Computed values

formula	space group	system	method	remark	E_vac − E_VBM [eV]
NiY6Br10(010) surface	P-1	8.1 Å film	MS-B86bl	-	3.8
VCsI3(10-10) surface	P6_3/mmc	20.7 Å film	r2SCAN meta-GGA	not the ground state	3.9
ScYCTe(11-20) surface	P6_3mc	3.7 Å film	DFT (PBEsol)	-	4.2
SiSbTe3	R-3	two-dimensional crystal, 4 layers	DFT-LDA	-	4.9
BiTlNaRb	-	(11-20) surface slab, about 11 Å thick (on the ordered crystal's own axes), with Li for the outermost Na	r2SCAN meta-GGA	-	3.1
Ba2SrFeO6	I4/m	(100) surface, 11.8 Å film	r2SCAN meta-GGA	-	4.4
Sr2N2Cl(010) surface	C2/c	8.1 Å film	HSE06 hybrid DFT	-	2.0
monoclinic hafnium oxide(110) surface	P2_1/c	7.2 Å film	TM	-	6.1
In3Ga3SeTe5	Cm	sheet, 2 layers	rVV10	doubtful	5.1
CsMgBr3	P63/mmc	(10-10) surface, 6.5 Å film	DFT (PBEsol)	-	5.8
SnZrO4(001) surface	C2/c	3.8 Å film	HSE06 hybrid DFT	-	7.7
Zn4O3S	I-42m	(100) surface, 9.6 Å film	HSE06 hybrid DFT	-	5.1
Zn5Se2Te3	Imm2	(100) surface, 8.3 Å film	HSE12+SOC	-	6.0
ordered HgSe0.6Te0.4(010) surface	Imm2	11.1 Å film	r2SCAN meta-GGA	-	5.2
TiNa2O3(001) surface	C2/c	7.5 Å film	r2SCAN meta-GGA	-	5.3
nickel dioxide	-	N incorporated on the O sublattice in a sheet, 1 in 24	HSE06 hybrid DFT	doubtful	9.5
cadmium diarsenide(100) surface	P4_12_12	8.4 Å film	mTASK	-	4.3
PbSbO2I(110) surface	P2_1/m	11.0 Å film	r2SCAN meta-GGA	-	6.1
WC-type ZrSe(11-20) surface	-	21.2 Å film	HSE06 hybrid DFT	-	3.3
AgRbC2(110) surface	P4/mmm	18.9 Å film	HSE06 hybrid DFT	-	5.7
SnCdSCl2	Cmcm	two-dimensional crystal, 2 layers	r²SCAN+rVV10	-	6.1
In3P2As(100) surface	C2	18.9 Å film	HSE06 hybrid DFT	-	5.5
ordered Ge0.5Si0.5O2(010) surface	Pc	21.2 Å film	HSE06@PBE	-	9.4
Al3GaInP5(11-20) surface	R3m	7.8 Å film	LAK	-	6.0
Al2In3As4Sb(010) surface	Imm2	8.5 Å film	DFT (PBEsol)	-	4.8
Hg3BeS4(100) surface	I-42m	14.0 Å film	DFT (PBEsol)	-	6.3
pyrite-type iron ditelluride(001) surface	Pa-3	6.2 Å film	DFT-LDA	-	4.8
VGe2O6(001) surface	C2/c	5.2 Å film	DFT-LDA	-	6.1
BiAgBaTe3(010) surface	P2_1/m	6.8 Å film	r2SCAN meta-GGA	-	4.6
AlGa4InSb6(010) surface	Cm	19.6 Å film	MS0	-	4.7
Pb2SrF6(110) surface	Immm	10.1 Å film	mBEEF	-	7.0
WRh2O6(001) surface	P4_2/mnm	9.0 Å film	rMS-RPBEl	-	3.9